A Cl_O-Zn_Ga pair in beta-gallium oxide [C2/m] (charge +1, spin 1/2, on the Ga site with 4 O at a mean 1.84 Å and the O site with 3 Ga at a mean 1.91 Å, about C1 symmetry, nucleus: O with 2 Ga at 1.90 to 2.01 Å and 1 Zn at 1.93 Å, with the most spin) was studied in HSE06, where its smallest-magnitude principal value of the ¹⁷O hyperfine tensor equals 28.0 MHz, its principal component of A(¹⁷O) with the second-largest magnitude equals 28.5 MHz, its oxygen-17 hyperfine interaction tensor eigenvalue farthest from zero equals -275 MHz and its core-polarization contribution to the ¹⁷O isotropic hyperfine coupling constant equals 87.0 MHz.
Within RPBE ΔSCF on r2SCAN+rVV10 geometries, a Cl atom (in Cl4Ta; bonded to Ta, and to Ru of the surface) of reacted TaCl5 (split into Cl4Ta (on Al and Ru) and Cl (on Al and Ru)) on bare, unpassivated (110) RuAl (areal coverage of 1.00 per square nanometer) (remark: not checked against measurements; other products may be lower) is found to have a ΔE_B(Cl 2p3/2) + Φ(adsorbate-free surface), relative to the average over 5 Cl bonded to Ta in gaseous TaCl5 of -2.43 eV.
A self-supporting film (orientation (111), thickness 0.39 nm) of HfN (hafnium nitride) [Fm-3m] (3-atomic-layer slab, Hf termination on both surfaces, 300 K, current ∥ [1-21]) was studied in r²SCAN (remark: not checked against measurements; magnetic here, unlike the bulk, perhaps spuriously), where its ballistic conductance per unit width equals 5.05 G₀/nm, its ballistic electrical conductance divided by cross-section area equals 1.00 ×10¹⁵ S/m², its ratio of ballistic conductance per cross-sectional area to that of the bulk equals 0.865, its σ/σ_bulk in the constant relaxation time approximation with τ = τ_bulk equals 0.481 and its G↑/(G↑ + G↓) in the ballistic limit (↑ = majority spin) equals 20 %.
A Pd_i center in 3R-molybdenum disulfide was studied in r2SCAN+rVV10 with HSE06 band edges (remark: not converged with the cell's size; a lower state may be missing; less sure for a partly filled d or f shell; a charge may not be stable), where its ε(+/0) − E_v equals 0.02 eV and its E_c − ε(+/0) equals 1.40 eV.
Within r2SCAN+rVV10, the etch step (*N)2(*NH)SiCl + HF(g) → (*N)(*NH)SiClF + *NH (HF breaking the Si-N back bond (to *N)) on β-Si3N4(0001) surface with 6.0 NH2 groups and 6.0 NH groups per nm² (simulation cell of 1.50 nm²) (remark: not checked against measurements) is found to have a pre-reaction adsorption energy (negative = favorable) of -0.82 eV, a ΔE (separated reactants → product) of 0.10 eV and a ΔE_r for the best of the sites examined (separated reactants to product) of -0.23 eV.
The reaction O-SiMe2Cl* + H2O → O-SiMe2(OH)* + HCl (co-reactant's ligand exchange; following O-H* + SiMe2Cl2 → O-SiMe2Cl* + HCl; the grafted Si is bonded to one O of the surface) on (101) face of α-cristobalite (SiO2) bearing 4.9 single silanols (≡Si–OH) per square nanometre (in-plane supercell area of 1.63 nm²) was studied in transition-state theory on HSE06-D3(BJ)//r2SCAN+rVV10 (remark: r2SCAN+rVV10 missed its lab check on barriers; a higher saddle may lie on the way), where its log10(k/s⁻¹) from the adsorbed state at 300 °C equals 1.1 and its log10(k/s⁻¹) from the adsorbed state at 400 °C equals 2.5.
the reaction SiH* → H* + Si* on Si-terminated Mo3Si(110) precovered with 14.8 Si per nm² (in-plane cell area 1.35 nm²) was studied in r2SCAN+rVV10//rev-vdW-DF2 (remark: the same calculation in rev-vdW-DF2 missed its lab check on clean surfaces' barriers; the surface itself rearranges; the layer has a lower arrangement that the search missed), where its E_TS − E(separately adsorbed products) equals 0.73 eV.
Within HSE06 (relaxed in HSE06), substitutional N on the O site in amorphous In-Zn-O (In:Zn = 1:2) (remark: a learned potential made the glass; not checked against measurements, and a related check on crystals missed) is found to have a site-to-site standard deviation of the effective correlation energy U of 0.57 eV.
Within PBEsol (partly with r2SCAN force constants) + T-matrix and Boltzmann transport, a Fe_i center in wurtzite indium nitride [P6_3mc] (defect conc. 1E20/cm3, q = +2, 4 unpaired e⁻, directional avg., excl. free-carrier scattering) (remark: the same calculation in r2SCAN missed its lab check on dopants that give free carriers; the defect's scattering is probably a little low; leaves out scattering by the defect's spin or reorientation; the host's gap nearly or wholly closes in this functional) is found to have a lattice thermal conductivity at room temperature with defect scattering from force-constant changes only (defect mass neglected) of 52.9 W/m·K.
Within r2SCAN ΔSCF on HSE06 geometries, a Zn atom (bonded to 2 O at 1.95 to 1.97 Å and 1 Ga at 2.40 Å; 1.6 Å from the defect's centre; 0.6 Å into the amorphous InGaZn4O7 from the interface) at an O vacancy (charge 0; 2.0 Å into the amorphous InGaZn4O7 from the interface) in a stack of bilayer of a-HfO2 on top of a-InGaZn4O7 (remark: atoms' shifts narrowly missed their lab check; one small model of the interface; includes a wider rearrangement of the stack; atoms move off their sites) is found to have a Zn 2p chemical shift from the average binding energy in the bulk-like region of the amorphous InGaZn4O7 in the absence of the defect of 0.17 eV.
P_Ti at the coincidence-site interface between C54 TiSi2(001) and Ru(0001) (substituting on the most compressed Ti site, one solute atom per 0.79 nm², matched at 1:3 surface cells, rotated by 29.9°, Ru strained by 2% and 1.4%, with a the shortest axis and c the longest) was studied in r²SCAN (remark: not checked against measurements; an idealized interface, with no sites tried inside the Ru), where its segregation energy E_seg (zero: solute substituting in bulk TiSi2, negative: bound) equals -2.03 eV.
An In atom (bonded to 5 O; 3.73 Å from the defect) at interstitial H (charge -1; as a hydroxyl; nearest metals In at 2.3 Å, In at 2.4 Å, In at 2.7 Å, In at 2.9 Å and In at 2.9 Å) in non-crystalline In-Ga oxide of metal composition In:Ga = 3:1 was studied in LAK on r2SCAN geometries (remark: such values missed their lab check, which had only other elements; a learned potential made the glass; metals trap two of the electrons, and in HSE06 such forms are almost never as stable as charge +1), where its ¹¹⁵In C_Q equals 284 MHz.
Within LAK on r2SCAN geometries, an H atom (neighbours Ga at 1.53 Å (which has 3 O); nearest O at 2.58 and 2.63 Å) at an O vacancy with one H 4.6 Å away (charge +1; as H on metal; the missing O was bonded to 1 In and 3 Zn; the metals nearest to the vacant site are Zn at 1.9 Å, Zn at 2.3 Å, In at 2.6 Å, Zn at 2.9 Å and Ga at 3.2 Å) in amorphous InGaZnO4 quenched at 270 K/ps (remark: such values missed their lab check, which had only other elements; a learned potential made the glass; includes a lasting rearrangement of the glass) is found to have an electric quadrupole coupling constant C_Q of the ²H nucleus of 0.094 MHz and an electric-field-gradient (EFG) asymmetry η of 0.02.
A V_O-V_O pair in HfZrO4 (HZO) [Pc] (first O site with 2 Hf and 1 Zr neighbours (average 2.11 Å), second O site with 2 Hf and 2 Zr neighbours (average 2.19 Å), total moment 1 μB in the +3 charge state and 0 μB in the +2 state, +3 state in a metastable structure) was studied in HISS (remark: one charge is never the lowest (negative U); the pair isn't bound at some charges; such barriers missed their lab check, and real ones can be far lower), where its Marcus activation energy for electron capture by the defect in charge state +3 equals 0.37 eV.
Decohesion at a (10-10) layer of oxygen atoms substituting for nitrogen in TaN (tantalum nitride) [P-6m2] (WC-type lattice, O density 2.95 nm⁻² or 1 in 4 primitive plane cells, charge-neutral cell, cut between atomic layers 1.70 Å apart, exposing N on one side and Ta on the other) was studied in RPBE on rescaled r2SCAN geometries (remark: not checked against measurements; may be of another magnetic state; the clean faces are a reconstruction, which may need heat to form), where its change in relaxed work of separation per O atom (bulk-to-surface segregation energy, negative if embrittling) equals -2.43 eV, its relative change in relaxed work of separation with respect to the pure crystal equals -38.6 % and its energy per unit cross-sectional area to cleave into two relaxed surfaces equals 1.789 J/m².
RP-structured Sr4Zr3O10 ((001) thin film, +2% in-plane biaxial strain, P21/c, ideal Ruddlesden-Popper setting with a ≤ b) was studied in LDA (remark: not checked against measurements; the Ruddlesden-Popper cell can't hold tilts that may lower it), where its a-axis lattice constant equals 4.147 Å, its lattice constant b equals 4.147 Å, its c equals 28.254 Å, its V per formula unit equals 242.89 Å³, its ⟨B–X–B⟩ angle (B = octahedral cation, X = bridging anion) equals 156.6 degrees and its largest deviation of α, β or γ from 90° equals 0.4 degrees.
Within harmonic transition-state theory on r2SCAN+rVV10//rev-vdW-DF2, surface decomposition of SiBr2Cl* to SiBrCl* + Br* on the Si termination of Mo5Si3(110) (remark: the same calculation in rev-vdW-DF2 missed its lab check on barriers; the saddle has no imaginary mode on a rigid slab; the saddle is mainly another motion than the bond's breaking) is found to have a log10 of the forward rate constant in s⁻¹ at 200 °C of 10.3, a log10 of the forward rate constant in s⁻¹ at 300 °C of 10.7, a log10 of the forward rate constant in s⁻¹ at 400 °C of 11.0 and a lg(k_rev/s⁻¹) at 300 °C, site-normalised, unit coverages of 1.1.
Within r2SCAN+rVV10, the etch step (*Si)Si(OH)3 + H2O(g) + H2O(g) → *SiH + H2O(g) + Si(OH)4(g) (H2O breaking the last Si-Si back bond, with a second H2O as the proton's relay; once the site has reacted with 2 H2O) on H-covered Si(110) with one adatom bound to each topmost Si (simulation cell of 1.25 nm²) (remark: the relay never takes the proton) is found to have a ΔZPE‡ (relative to the adsorbed state) of 0.00 eV and a zero-point energy correction to the TS energy with respect to the isolated reactants of 0.20 eV.
Within harmonic transition-state theory on rev-vdW-DF2, the reaction SiH3N(CH3)2* → SiH2N(CH3)2* + H* on Si-terminated PtSi(011) (axes b < a < c) precovered with 3.8 CH2CHCH2 per nm² (in-plane cell area 1.58 nm²) (remark: this method missed its lab check on clean surfaces' barriers; may be too fast, as any rise to the separated fragments isn't counted) is found to have a log10 of the forward rate constant in s⁻¹ at 200 °C of 5.4, a log10 of the forward rate constant in s⁻¹ at 300 °C of 6.1 and a log10 of the forward rate constant in s⁻¹ at 400 °C of 6.6.
Within optB88-vdW//rev-vdW-DF2, the reaction cyclo[CH2CH2CH2CHCH]* → cyclo[CH2CH2CHCHCH]* + H* on Mo/N-terminated β-Mo2N(001) (remark: the same calculation in rev-vdW-DF2 missed its lab check) is found to have a transition-state energy relative to the adsorbed reactant of 0.42 eV and a transition-state energy referenced to the vapour-phase reactant of -1.23 eV.
Within r2SCAN with half a core hole, an O atom (neighbours Ga at 2.00 Å (which has 6 O), Zn at 2.02 Å (4 O), In at 2.19 Å (6 O), In at 2.19 Å (5 O)) in a-InGaZnO (In:Ga:Zn = 1:2:1) (pristine, quenched model 8, 1 eV broadening, energies calibrated against the measured ZnO peak) (remark: not checked against measurements; a learned potential made the glass) is found to have an absolute height of the 1st of 4 peaks in the oxygen K-edge absorption spectrum of 0.94 Mb, an absolute height of the 2nd of 4 peaks in the oxygen K-edge absorption spectrum of 1.14 Mb, an O K-edge absorption cross section at the 3rd of 4 peaks of 1.18 Mb and a σ_abs at the 4th of 4 O K-edge maxima of 0.33 Mb.
Within r2SCAN with semicore states, an O atom (bonded to 3 In and 1 Zn at 1.96 to 2.42 Å) in amorphous In-Zn oxide (In:Zn = 2:1) (defect-free, quenched sample 8) (remark: such values missed their lab check; a learned potential made the glass; the sign means little, as η is near 1) is found to have a ¹⁷O quadrupolar coupling constant C_Q of -2.52 MHz.
interstitial B at the (110) twin boundary in MnP-type NiSi (1.47 solute atoms per nm²) was studied in r²SCAN, where its QTAIM (Bader) atomic charge of the B solute equals -1.61 e and its expansion normal to the boundary relative to the clean boundary equals 0.10 Å.
Intact adsorbed PH3 on clean monoclinic ZrO2(-111) slab (areal coverage of 0.75 per square nanometer) was studied in r2SCAN on r2SCAN+rVV10 geometries, where its adsorbate-induced vacuum level shift relative to the adsorbate-free surface equals -0.45 eV.